Simulation summary

formula; space group; case; theory; remark; result
V11Mo; No. 71; +1.5% strain applied along the [010] axis; LDA; -; electronic density of states near the Fermi level (within about 0.4 eV) 1.540 states/eV per atom
Ni5Sn; No. 155; nonmagnetic calculation; AM05; -; "electronic density of states near the Fermi level (within about 0.4 eV) 1.524 states/eV per atom; total energy relative to the FM-initialised calculation 0.00 meV per Ni atom"
Fe14AlSn; Cmmm; +2% biaxial strain in the (010) plane, other dimensions held; HSE06; -; "electronic density of states near the Fermi level (within about 0.4 eV) 0.361 states/eV per atom; spin polarisation near the Fermi level -48.72 %; highest spin magnetic moment among all atomic sites 3.014 μ_B"
Fe2ZnGa; No. 139; -; PBEsol; -; "electronic density of states near the Fermi level (within about 0.4 eV) 0.649 states/eV per atom; highest spin magnetic moment among all atomic sites 2.304 μ_B"
TaCu3Al2; No. 194; -; r2SCAN+rVV10+SOC; -; electronic density of states near the Fermi level (within about 0.4 eV) 0.331 states/eV per atom
Ag3AsO4; P-43n; -3% biaxial strain in the (001) plane; rSCAN; -; electronic density of states near the Fermi level (within about 0.4 eV) 0.243 states/eV per atom
TiW2AlC2; No. 194; -; LAK; -; electronic density of states near the Fermi level (within about 0.4 eV) 0.410 states/eV per atom
Ni2TeSe3; R-3m; -; r2SCAN+D3(BJ); -; electronic density of states near the Fermi level (within about 0.4 eV) 0.504 states/eV per atom
Pt6CuSb; No. 139; -; BLYP; -; electronic density of states near the Fermi level (within about 0.4 eV) 0.722 states/eV per atom
Ba4TeSI2; Imma; -; HSE06; -; electronic density of states near the Fermi level (within about 0.4 eV) 0.396 states/eV per atom
Ba5Sr3Ca2Zn2; I4mm; I4mm order with 29% unlike pairs; HSE12s+SOC; -; electronic density of states near the Fermi level (within about 0.4 eV) 1.113 states/eV per atom
Nb3HfO8; Pmmm; -1% uniaxial strain along [100]; PBEsol; -; "electronic density of states near the Fermi level (within about 0.4 eV) 0.433 states/eV per atom; total energy per atom referenced to zero strain 0.859 meV atom⁻¹; uniaxial stress σ (positive in tension) -2.544 GPa"
Mn2FeAl3; P4/mmm; -1% biaxial strain in the (001) plane; SOGGA; -; "electronic density of states near the Fermi level (within about 0.4 eV) 0.867 states/eV per atom; highest spin magnetic moment among all atomic sites 2.066 μ_B"
La4PdPt3Si4; No. 5; +1% isotropic strain within the (001) plane; PBEsol; -; "electronic density of states near the Fermi level (within about 0.4 eV) 0.676 states/eV per atom; total energy per atom referenced to zero strain 2.191 meV atom⁻¹; average in-plane stress (tensile positive) 1.664 GPa"
orthorhombic CaVO3; -; -; LDA; -; electronic density of states near the Fermi level (within about 0.4 eV) 0.390 states/eV per atom
V2PdPtGe2; No. 26; -; r²SCAN; not the ground state; "electronic density of states near the Fermi level (within about 0.4 eV) 0.663 states/eV per atom; spin polarisation near the Fermi level 20.72 %; highest spin magnetic moment among all atomic sites 1.530 μ_B"